Relaxed structures from a DFT study of interstitial Li at the In core of the 90° Shockley partial in InP (F-43m)

They can include metastable forms and reference structures, such as a clean host or a free molecule. Learned potentials proposed many of the starting structures, and made any amorphous part.

The defect in the dipole's cell (In288LiP288, net moment 1 μB), relaxed in r2SCAN:
577
Lattice="20.4103 -20.5032 0.021 22.9027 20.5032 -0.0398 0 0 16.707" pbc="T T T"
P 16.277 -14.092 0.012
In 18.697 -13.242 0.01
P 11.416 -10.666 0.025
P 18.675 -10.679 0.008
In 21.09 -9.826 0.004
P 21.139 -7.265 0.005
P 28.301 -7.266 0
In 8.944 -6.383 0.022
In 16.344 -6.415 0.005
In 23.549 -6.4 0
In 30.702 -6.431 0.018
P 16.505 -3.859 0.018
P 30.777 -3.871 0.003
P 37.688 -3.926 -0.004
P 8.821 -3.824 0.017
P 23.695 -3.84 -0.003
In 3.96 -2.98 0.01
In 18.951 -2.991 0.004
P 19.358 -0.453 -0.005
In 1.112 0.429 0.012
In 8.208 0.411 0.008
P 36.875 2.935 -0.003
P 22.073 2.991 -0.01
In 39.286 3.849 -0.023
In 17.387 3.911 0.001
In 24.494 3.866 -0.014
P 17.443 6.449 0.004
P 24.6 6.421 -0.007
P 31.882 6.361 0.036
In 34.305 7.249 -0.005
In 19.836 7.287 -0.005
In 27.023 7.265 -0.001
P 12.649 9.793 -0.017
P 19.841 9.836 0.002
P 27.052 9.827 -0.006
In 15.043 10.631 0.028
In 22.237 10.695 -0.01
In 29.471 10.681 0.008
P 29.435 13.245 -0.013
P 22.182 13.251 -0.015
In 17.388 14.033 -0.007
In 24.585 14.104 -0.02
P 24.455 16.66 -0.035
In 19.633 17.496 -0.029
P 3.538 -0.442 0.075
In 31.873 3.777 0.103
P 15.005 13.176 0.079
In 33.177 -3.071 0.264
In 14.596 0.622 0.259
P 33.927 -0.616 0.878
In 12.054 0.59 1.455
P 36.001 -0.618 1.767
P 12.751 -3.73 1.946
In 12.669 -6.312 2.043
P 30.04 -0.494 1.998
In 25.385 0.446 1.991
P 11.425 3.032 2.002
In 6.755 3.896 2.029
In 9.063 7.287 2.032
P 17.62 -17.508 2.096
In 20.029 -16.65 2.099
P 19.911 -14.095 2.096
P 27.084 -14.062 2.064
In 15.025 -13.269 2.101
In 22.315 -13.242 2.093
P 15.035 -10.686 2.097
P 22.285 -10.685 2.09
P 29.449 -10.678 2.076
In 31.86 -9.896 2.086
In 10.212 -9.769 2.119
In 17.464 -9.832 2.099
In 24.684 -9.82 2.089
P 31.846 -7.361 2.088
P 17.522 -7.264 2.108
P 24.721 -7.266 2.087
P 10.228 -7.179 2.108
In 19.948 -6.409 2.095
In 27.122 -6.42 2.084
P 27.227 -3.864 2.075
P 5.219 -3.816 2.11
P 20.105 -3.847 2.105
In 36.515 -3.126 2.102
In 22.53 -2.967 2.083
In 29.624 -3.033 2.087
In 15.278 -2.933 2.067
P 15.926 -0.451 2.146
P 22.939 -0.426 2.06
In 4.801 0.434 2.127
In 18.296 0.433 2.118
In 40.846 0.445 2.05
P 4.394 2.977 2.07
P 18.512 2.987 2.086
P 25.709 2.993 2.062
In 35.542 3.713 2.085
In 28.168 3.821 2.069
In 13.784 3.948 2.053
In 20.907 3.859 2.085
P 35.506 6.317 2.071
P 21.007 6.414 2.085
P 28.243 6.392 2.08
P 13.841 6.477 2.081
In 30.678 7.238 2.129
In 16.247 7.267 2.094
In 23.409 7.282 2.084
P 16.245 9.809 2.112
P 23.437 9.841 2.082
P 30.703 9.822 2.096
In 18.635 10.667 2.091
In 25.847 10.698 2.082
P 18.583 13.217 2.091
P 25.811 13.26 2.073
In 20.968 14.088 2.076
In 28.226 14.126 2.08
P 20.836 16.642 2.059
In 23.221 17.511 2.052
P 22.844 20.057 2.05
In 34.227 -6.532 2.213
In 7.636 -2.914 2.154
P 7.269 -0.371 2.232
P 33.033 2.879 2.239
P 34.166 -3.999 2.384
In 32.36 0.398 2.636
P 12.319 -0.424 3.845
In 28.832 0.425 4.037
In 37.099 0.421 3.994
In 11.634 -2.887 4.101
P 26.442 -0.438 4.13
P 39.582 -0.439 4.075
P 14.924 2.973 4.12
P 7.878 3.103 4.139
In 39.282 3.836 4.137
In 10.268 3.935 4.111
P 10.259 6.475 4.116
P 24.436 16.649 4.145
In 19.638 17.527 4.138
P 21.228 -17.52 4.183
In 23.625 -16.661 4.183
P 16.274 -14.104 4.184
P 23.506 -14.107 4.179
In 18.693 -13.251 4.182
In 25.9 -13.251 4.17
P 11.419 -10.681 4.198
P 18.677 -10.689 4.182
P 25.854 -10.7 4.173
In 28.251 -9.87 4.169
In 13.832 -9.774 4.178
In 21.09 -9.833 4.178
P 21.141 -7.274 4.178
P 28.25 -7.33 4.173
P 13.861 -7.187 4.161
In 30.662 -6.587 4.182
In 16.311 -6.371 4.188
In 23.546 -6.402 4.172
In 9.025 -6.241 4.199
P 30.642 -4.067 4.159
P 37.702 -3.901 4.203
P 16.43 -3.805 4.195
P 23.688 -3.847 4.169
P 9.063 -3.633 4.203
In 3.933 -2.989 4.188
In 18.901 -2.967 4.182
In 26.095 -2.984 4.161
P 3.55 -0.444 4.167
P 19.365 -0.436 4.243
In 1.139 0.433 4.152
In 14.71 0.405 4.206
In 21.795 0.439 4.181
P 29.358 2.947 4.18
P 22.089 2.989 4.167
P 36.849 2.969 4.156
In 17.314 3.836 4.165
In 24.51 3.858 4.155
P 17.409 6.391 4.179
P 24.617 6.421 4.164
P 31.877 6.352 4.239
In 34.308 7.231 4.165
In 12.653 7.292 4.169
In 19.805 7.254 4.172
In 27.038 7.28 4.165
P 12.641 9.827 4.172
P 19.827 9.808 4.175
P 27.079 9.85 4.165
In 15.05 10.618 4.208
In 22.223 10.68 4.17
In 29.501 10.731 4.175
P 22.173 13.236 4.164
P 29.507 13.314 4.161
In 17.39 14.05 4.185
In 24.574 14.094 4.159
In 31.856 3.768 4.323
P 15.024 13.154 4.256
In 8.362 0.588 4.381
In 32.932 -3.115 4.462
P 32.249 -0.635 5.106
In 10.845 0.589 5.651
P 30.17 -0.634 5.95
P 36.127 -0.493 6.143
In 29.585 -3.126 6.234
In 40.827 0.431 6.158
In 25.36 0.46 6.248
P 11.435 3.035 6.176
In 20.893 3.843 6.25
In 13.822 3.862 6.222
In 28.136 3.854 6.243
P 13.836 6.415 6.238
In 9.067 7.274 6.218
P 25.801 13.242 6.244
In 20.969 14.095 6.249
In 28.213 14.103 6.242
P 20.833 16.653 6.23
In 23.22 17.523 6.231
P 22.86 20.073 6.198
P 17.599 -17.517 6.268
In 20.014 -16.664 6.269
P 19.901 -14.105 6.272
P 27.082 -14.065 6.271
In 22.307 -13.252 6.267
In 15.068 -13.227 6.273
P 15.051 -10.657 6.262
P 22.277 -10.693 6.268
P 29.451 -10.684 6.258
In 31.854 -9.874 6.285
In 10.215 -9.771 6.284
In 17.478 -9.819 6.267
In 24.675 -9.829 6.257
P 17.53 -7.257 6.26
P 24.707 -7.276 6.262
P 31.844 -7.337 6.294
P 10.23 -7.181 6.281
In 19.955 -6.407 6.263
In 27.11 -6.448 6.262
In 12.667 -6.303 6.269
P 20.106 -3.851 6.257
P 27.191 -3.897 6.26
P 5.198 -3.846 6.264
P 12.739 -3.716 6.277
In 22.531 -2.976 6.258
In 36.501 -3.038 6.272
In 7.605 -2.923 6.265
In 15.245 -2.917 6.304
P 6.991 -0.434 6.306
P 22.953 -0.439 6.264
In 4.621 0.427 6.296
In 18.121 0.435 6.311
P 4.381 2.984 6.258
P 18.485 2.978 6.256
P 25.692 3.005 6.253
In 35.633 3.839 6.281
In 6.752 3.89 6.252
P 21 6.403 6.258
P 28.234 6.416 6.261
P 35.554 6.403 6.257
In 16.231 7.25 6.269
In 23.406 7.268 6.251
In 30.666 7.264 6.304
P 16.242 9.795 6.293
P 23.433 9.828 6.255
P 30.7 9.841 6.27
In 18.634 10.653 6.264
In 25.844 10.682 6.252
P 18.591 13.202 6.264
In 34.236 -6.522 6.359
P 15.658 -0.38 6.423
P 33.215 2.938 6.419
P 34.186 -3.984 6.466
In 33.824 0.45 6.815
P 10.579 -0.43 8.04
In 29.125 0.432 8.181
In 37.352 0.396 8.188
In 25.889 -13.197 8.34
P 25.871 -10.65 8.347
In 28.276 -9.818 8.341
P 13.892 -7.228 8.334
P 16.486 -3.846 8.346
P 23.695 -3.84 8.348
In 26.103 -2.959 8.341
In 11.261 -2.901 8.259
P 19.365 -0.453 8.345
P 39.747 -0.451 8.289
P 26.633 -0.432 8.264
In 21.771 0.443 8.33
P 36.875 2.935 8.35
P 7.931 2.987 8.319
P 22.074 2.991 8.342
P 29.392 2.976 8.309
P 15.002 3.109 8.337
In 39.285 3.849 8.33
In 10.292 3.894 8.274
In 17.38 3.906 8.348
In 24.494 3.866 8.34
P 10.256 6.439 8.3
P 24.6 6.421 8.346
In 34.305 7.248 8.349
In 12.655 7.254 8.324
In 19.834 7.286 8.347
P 12.648 9.792 8.336
P 27.053 9.827 8.347
In 22.237 10.694 8.343
P 29.438 13.248 8.34
P 22.181 13.25 8.339
In 17.388 14.033 8.347
In 24.584 14.103 8.333
P 24.453 16.659 8.318
In 19.632 17.497 8.324
P 21.213 -17.521 8.36
In 23.606 -16.656 8.358
P 16.277 -14.092 8.366
P 23.508 -14.097 8.356
In 18.697 -13.243 8.362
P 11.416 -10.667 8.378
P 18.675 -10.68 8.359
In 13.84 -9.802 8.357
In 21.089 -9.826 8.356
P 21.138 -7.265 8.356
P 28.301 -7.267 8.351
In 8.947 -6.371 8.369
In 16.334 -6.402 8.352
In 23.548 -6.4 8.353
In 30.702 -6.432 8.371
P 30.776 -3.871 8.356
P 37.687 -3.925 8.35
P 8.849 -3.813 8.367
In 3.958 -2.982 8.36
In 18.933 -2.987 8.352
P 3.53 -0.444 8.413
In 1.106 0.428 8.359
In 8.185 0.416 8.372
P 17.442 6.445 8.356
P 31.882 6.36 8.389
In 27.023 7.265 8.352
P 19.841 9.834 8.355
In 15.042 10.631 8.38
In 29.471 10.683 8.36
P 15.004 13.175 8.432
In 31.873 3.776 8.457
In 33.176 -3.07 8.617
In 14.566 0.599 8.557
P 33.926 -0.616 9.231
In 12.074 0.608 9.815
P 36.002 -0.617 10.122
P 12.751 -3.715 10.283
In 25.386 0.446 10.347
P 17.62 -17.508 10.449
P 19.911 -14.095 10.448
P 27.078 -14.05 10.414
In 22.316 -13.242 10.444
P 22.285 -10.685 10.442
P 29.448 -10.674 10.426
In 31.86 -9.895 10.439
In 17.464 -9.833 10.449
In 24.684 -9.821 10.44
P 31.846 -7.36 10.441
P 17.522 -7.265 10.45
P 24.721 -7.266 10.439
In 19.948 -6.41 10.446
In 27.122 -6.42 10.436
In 12.668 -6.301 10.386
P 27.227 -3.864 10.427
P 20.106 -3.848 10.447
In 22.531 -2.968 10.432
In 29.624 -3.033 10.44
In 15.279 -2.94 10.409
P 30.04 -0.494 10.352
P 22.94 -0.427 10.416
In 40.846 0.445 10.403
P 4.383 2.98 10.422
P 11.42 3.039 10.374
P 18.51 2.986 10.435
P 25.709 2.993 10.416
In 35.543 3.713 10.439
In 28.169 3.822 10.423
In 6.737 3.911 10.368
In 20.906 3.859 10.435
In 13.78 3.951 10.395
P 35.506 6.317 10.425
P 21.006 6.414 10.438
P 28.244 6.392 10.434
P 13.841 6.48 10.434
In 9.06 7.291 10.373
In 16.247 7.269 10.443
In 23.408 7.282 10.437
P 23.436 9.84 10.435
P 30.704 9.823 10.449
In 18.635 10.667 10.444
In 25.847 10.697 10.435
P 18.583 13.217 10.445
P 25.809 13.259 10.426
In 20.968 14.088 10.429
In 28.223 14.124 10.43
P 20.835 16.642 10.412
In 23.219 17.511 10.404
P 22.844 20.057 10.403
In 20.028 -16.65 10.451
In 15.026 -13.268 10.456
P 15.034 -10.684 10.452
In 10.213 -9.766 10.47
P 10.229 -7.176 10.457
P 5.217 -3.819 10.462
In 36.515 -3.125 10.456
In 7.636 -2.923 10.486
P 15.923 -0.457 10.467
In 4.761 0.435 10.475
In 18.295 0.432 10.46
In 30.678 7.239 10.482
P 16.245 9.81 10.465
In 34.227 -6.531 10.567
P 7.214 -0.384 10.574
P 33.034 2.879 10.593
P 34.166 -3.998 10.737
In 32.36 0.399 10.99
P 12.324 -0.417 12.265
In 37.102 0.421 12.347
In 11.614 -2.905 12.426
P 39.585 -0.439 12.43
In 28.833 0.425 12.391
P 21.224 -17.52 12.538
In 23.62 -16.658 12.537
P 16.275 -14.104 12.537
P 23.504 -14.105 12.533
In 18.695 -13.25 12.535
In 25.897 -13.247 12.524
P 18.678 -10.689 12.533
P 25.853 -10.697 12.527
In 28.25 -9.868 12.52
In 13.831 -9.769 12.531
In 21.091 -9.834 12.531
P 21.142 -7.274 12.529
P 28.249 -7.329 12.525
P 13.861 -7.175 12.51
In 30.663 -6.587 12.535
In 16.321 -6.387 12.535
In 23.548 -6.403 12.525
In 9.024 -6.246 12.546
P 30.642 -4.067 12.512
P 16.455 -3.821 12.523
P 23.689 -3.848 12.52
In 3.931 -2.99 12.538
In 18.921 -2.97 12.53
In 26.096 -2.985 12.514
P 3.538 -0.446 12.529
P 26.443 -0.438 12.485
In 1.13 0.432 12.51
In 14.755 0.432 12.517
In 21.793 0.44 12.534
P 29.359 2.948 12.534
P 14.928 2.989 12.471
P 22.088 2.99 12.519
P 36.85 2.969 12.51
P 7.858 3.137 12.486
In 17.322 3.844 12.512
In 39.283 3.836 12.492
In 24.51 3.858 12.508
In 10.253 3.971 12.457
P 17.41 6.397 12.532
P 24.617 6.421 12.518
P 10.252 6.502 12.468
In 34.309 7.233 12.519
In 12.655 7.295 12.522
In 19.807 7.256 12.525
In 27.038 7.28 12.518
P 12.642 9.83 12.526
P 19.827 9.809 12.528
P 27.079 9.85 12.518
In 22.223 10.68 12.523
In 29.501 10.73 12.528
P 22.172 13.236 12.517
P 29.506 13.314 12.513
In 17.391 14.05 12.539
In 24.573 14.093 12.512
P 24.434 16.648 12.498
In 19.639 17.527 12.492
P 11.419 -10.677 12.55
P 37.703 -3.901 12.556
P 9.054 -3.635 12.55
P 19.356 -0.436 12.593
P 31.878 6.354 12.592
In 15.051 10.62 12.561
P 15.025 13.155 12.61
In 8.245 0.616 12.696
In 31.857 3.769 12.676
In 32.932 -3.115 12.815
P 32.25 -0.635 13.46
In 10.714 0.686 13.91
P 30.172 -0.633 14.303
P 36.128 -0.493 14.496
In 40.828 0.432 14.515
P 11.421 3.067 14.524
P 17.6 -17.517 14.623
In 20.014 -16.663 14.626
P 19.901 -14.104 14.627
P 27.079 -14.059 14.628
In 22.308 -13.251 14.623
In 15.068 -13.226 14.626
P 15.052 -10.655 14.613
P 22.277 -10.693 14.622
P 29.449 -10.675 14.613
In 31.854 -9.872 14.639
In 10.219 -9.767 14.637
In 17.48 -9.823 14.62
In 24.675 -9.829 14.613
P 17.534 -7.261 14.614
P 24.707 -7.276 14.617
P 31.845 -7.336 14.647
P 10.233 -7.17 14.634
In 19.96 -6.41 14.617
In 27.11 -6.449 14.617
In 12.677 -6.309 14.627
P 20.112 -3.853 14.611
P 27.19 -3.897 14.614
P 5.195 -3.847 14.617
P 12.751 -3.685 14.635
In 29.585 -3.125 14.587
In 22.537 -2.977 14.612
In 36.502 -3.037 14.626
In 7.599 -2.925 14.611
P 22.95 -0.438 14.617
In 25.36 0.461 14.601
P 4.376 2.985 14.613
P 18.48 2.983 14.61
P 25.692 3.005 14.607
In 20.895 3.843 14.603
In 35.634 3.84 14.634
In 6.743 3.899 14.614
In 13.822 3.861 14.577
In 28.136 3.856 14.596
P 13.836 6.413 14.592
P 20.999 6.402 14.611
P 28.235 6.418 14.614
P 35.554 6.405 14.61
In 9.061 7.286 14.575
In 16.231 7.25 14.622
In 23.405 7.268 14.604
P 16.241 9.796 14.647
P 23.432 9.827 14.608
P 30.703 9.845 14.624
In 18.634 10.652 14.617
In 25.844 10.681 14.605
P 18.591 13.202 14.617
P 25.8 13.242 14.598
In 20.969 14.095 14.603
In 28.212 14.102 14.595
P 20.834 16.652 14.584
In 23.22 17.523 14.586
P 22.861 20.073 14.559
In 34.236 -6.521 14.712
In 15.33 -2.977 14.651
P 6.982 -0.436 14.666
In 4.608 0.429 14.657
In 18.132 0.442 14.666
In 30.668 7.267 14.657
P 34.186 -3.983 14.819
Li 12.947 -0.948 14.827
P 15.634 -0.399 14.777
P 33.216 2.938 14.772
In 33.826 0.45 15.167
P 10.625 -0.452 16.318
In 29.125 0.432 16.534
In 37.352 0.397 16.541
P 39.746 -0.451 16.644
P 26.632 -0.432 16.617
In 10.286 3.913 16.631
P 21.217 -17.52 16.716
In 23.61 -16.656 16.719
P 23.509 -14.097 16.712
In 25.89 -13.198 16.703
P 25.871 -10.651 16.704
In 13.841 -9.805 16.708
In 28.275 -9.817 16.7
P 13.897 -7.227 16.691
In 11.228 -2.958 16.667
In 26.104 -2.959 16.696
In 21.769 0.444 16.682
P 7.936 2.982 16.669
P 29.392 2.976 16.662
P 15.007 3.118 16.692
P 10.254 6.453 16.655
In 12.657 7.255 16.679
